First-principles data

r2SCAN shifted to the HSE06 gap with spin–orbit coupling gives Rb3ScBi2 [Ibam] a RI (long-wavelength limit) of 2.68, an ε∞ of 7.17, a refractive index at 589 nm of 2.88, a Δn(λ → ∞) of 0.247, a Δn(589 nm) of 0.359 and an optical absorption edge at 1 μm⁻¹ (direct transitions only) of 1.29 eV.

r2SCAN+rVV10 shifted to the HSE06 gap predicts that BaSrTiS₄ [P2₁/m] has a RI (long-wavelength limit) of 2.29, an ε∞ of 5.24, a refractive index at 589 nm of 2.43, a Δn(λ → ∞) of 0.023, a Δn(589 nm) of 0.033 and a νd of 11.

r2SCAN+rVV10 shifted to the HSE06 gap predicts that CsRbZnBr₄ [P2₁/m] has a RI (long-wavelength limit) of 1.74, an ε∞ of 3.01, a refractive index at 589 nm of 1.77, a Δn(λ → ∞) of 0.011, a Δn(589 nm) of 0.012 and a νd of 35.

r2SCAN+rVV10 shifted to the HSE06 gap gives Tl2ReCl2F4 [C2/m] a RI (long-wavelength limit) of 1.91, an ε∞ of 3.64, a refractive index at 589 nm of 1.95, a Δn(λ → ∞) of 0.145, a Δn(589 nm) of 0.161 and a νd of 30.

r2SCAN+rVV10 shifted to the HSE06 gap gives C₉H₁₀N₄O₃ [P1̄] a RI (long-wavelength limit) of 1.70, an ε∞ of 2.88, a refractive index at 589 nm of 1.73, a Δn(λ → ∞) of 0.401, a Δn(589 nm) of 0.444 and a νd of 27.

r2SCAN+U shifted to the HSE06 gap predicts that CoTi(PO₄)₂ [P1̄] has a RI (long-wavelength limit) of 1.87, an ε∞ of 3.49, a refractive index at 589 nm of 1.92, a Δn(λ → ∞) of 0.067, a Δn(589 nm) of 0.079 and a νd of 20.

r2SCAN shifted to the HSE06 gap predicts that HgBeS₂ [Cm] has a RI (long-wavelength limit) of 2.54, an ε∞ of 6.44, a refractive index at 589 nm of 2.78, a Δn(λ → ∞) of 0.182, a Δn(589 nm) of 0.205 and an optical absorption edge at 1 μm⁻¹ (direct transitions only) of 2.19 eV.

r2SCAN shifted to the HSE06 gap predicts that ordered Ba₀.₈Ca₀.₂ZrO₃ [I4̄2m] has a RI (long-wavelength limit) of 2.03, an ε∞ of 4.13, a refractive index at 589 nm of 2.07, a Δn(λ → ∞) of 0.013, a Δn(589 nm) of 0.015 and a νd of 36.

r2SCAN shifted to the HSE06 gap predicts that RbNb₃O₈ [Pmmn] has a RI (long-wavelength limit) of 1.96, an ε∞ of 3.84, a refractive index at 589 nm of 2.01, a Δn(λ → ∞) of 0.094, a Δn(589 nm) of 0.099 and a νd of 27.

r2SCAN shifted to the HSE06 gap gives Np₂H₂SeS [P3̄m1] a RI (long-wavelength limit) of 2.91, an ε∞ of 8.48, a refractive index at 589 nm of 2.78, a Δn(λ → ∞) of 0.027, a Δn(589 nm) of 1.065 and an optical absorption edge at 1 μm⁻¹ (direct transitions only) of 1.38 eV.

r2SCAN+U shifted to the HSE06 gap gives 15R-BaMnO₃ [R3̄m] a RI (long-wavelength limit) of 2.23, an ε∞ of 4.96, a refractive index at 589 nm of 2.33, a Δn(λ → ∞) of 0.178, a Δn(589 nm) of 0.212 and a νd of 16.

r2SCAN+rVV10 shifted to the HSE06 gap gives C7H8AgN3O4 [P-1] a RI (long-wavelength limit) of 1.98, an ε∞ of 3.93, a refractive index at 589 nm of 2.21, a Δn(λ → ∞) of 0.743, a Δn(589 nm) of 1.169 and an optical absorption edge at 1 μm⁻¹ (direct transitions only) of 2.52 eV.

r2SCAN+rVV10 shifted to the HSE06 gap gives CaMg2BiAs [P3m1] a RI (long-wavelength limit) of 3.09, an ε∞ of 9.54, a refractive index at 589 nm of 3.72, a Δn(λ → ∞) of 0.091, a Δn(589 nm) of 0.030 and an optical absorption edge at 1 μm⁻¹ (direct transitions only) of 1.52 eV.

r2SCAN+rVV10 shifted to the HSE06 gap gives ordered Mg₀.₅Zn₀.₅Se [Pmc2₁] a RI (long-wavelength limit) of 2.26, an ε∞ of 5.12, a refractive index at 589 nm of 2.38, a Δn(λ → ∞) of 0.017, a Δn(589 nm) of 0.019 and a νd of 14.

r2SCAN shifted to the HSE06 gap predicts that Sr₄Nb₂O₉ [C2/c] has a RI (long-wavelength limit) of 2.01, an ε∞ of 4.04, a refractive index at 589 nm of 2.06, a Δn(λ → ∞) of 0.014, a Δn(589 nm) of 0.016 and a νd of 30.

r2SCAN+rVV10 shifted to the HSE06 gap gives MgSn₅Te₆ [C2/m] a RI (long-wavelength limit) of 5.76, an ε∞ of 33.2, a refractive index at 589 nm of 4.20, a Δn(λ → ∞) of 0.116, a Δn(589 nm) of 0.917 and an optical absorption edge at 1 μm⁻¹ (direct transitions only) of 0.79 eV.

r2SCAN shifted to the HSE06 gap gives LiB₁₃C₂ [Imma] a RI (long-wavelength limit) of 2.59, an ε∞ of 6.71, a refractive index at 589 nm of 2.69, a Δn(λ → ∞) of 0.158, a Δn(589 nm) of 0.182 and a νd of 23.

r2SCAN+rVV10 shifted to the HSE06 gap predicts that Rb₂CeP₂S₇ [C2] has a RI (long-wavelength limit) of 1.95, an ε∞ of 3.81, a refractive index at 589 nm of 1.99, a Δn(λ → ∞) of 0.093, a Δn(589 nm) of 0.103 and a νd of 32.

r2SCAN shifted to the HSE06 gap with spin–orbit coupling predicts that Ba₄PbSe₅ [I4] has a RI (long-wavelength limit) of 2.41, an ε∞ of 5.80, a refractive index at 589 nm of 2.64, a Δn(λ → ∞) of 0.018, a Δn(589 nm) of 0.086 and a νd of 6.0.

Measurements on As4O6 (Fd-3m) find a refractive index of 1.755 (cubic (arsenolite), single crystal, at 589 nm). r2SCAN+rVV10 shifted to the HSE06 gap predicts that arsenolite (As4O6) [Fd-3m] has a RI (long-wavelength limit) of 1.88, an ε∞ of 3.54, a refractive index at 589 nm of 1.92, a νd of 32, an optical absorption edge at 1 μm⁻¹ (direct transitions only) of 5.47 eV and a calculated optical absorption onset relative to Eg of 0.07 eV.

r2SCAN+U shifted to the HSE06 gap gives breathing pyrochlore LiInCr₄O₈ a RI (long-wavelength limit) of 2.04, an ε∞ of 4.18, a refractive index at 589 nm of 2.09, a νd of 30, an optical absorption edge at 1 μm⁻¹ (direct transitions only) of 4.35 eV and a calculated optical absorption onset relative to Eg of 0.25 eV.

r2SCAN+U shifted to the HSE06 gap predicts that Ag2FeGaO4 [P-3m1] has a RI (long-wavelength limit) of 2.36, an ε∞ of 5.59, a refractive index at 589 nm of 2.51, a Δn(λ → ∞) of 0.102, a Δn(589 nm) of 0.142 and an optical absorption edge at 1 μm⁻¹ (direct transitions only) of 2.83 eV.

r2SCAN+rVV10 shifted to the HSE06 gap predicts that KZnInCl₄ [P2₁/m] has a RI (long-wavelength limit) of 1.84, an ε∞ of 3.40, a refractive index at 589 nm of 1.90, a Δn(λ → ∞) of 0.051, a Δn(589 nm) of 0.058 and a νd of 23.

r2SCAN+rVV10 shifted to the HSE06 gap gives RhTc2O8 [C2/m] a RI (long-wavelength limit) of 5.87, an ε∞ of 34.5, a refractive index at 589 nm of 3.45, a Δn(λ → ∞) of 5.438, a Δn(589 nm) of 1.384 and an optical absorption edge at 1 μm⁻¹ (direct transitions only) of 0.32 eV.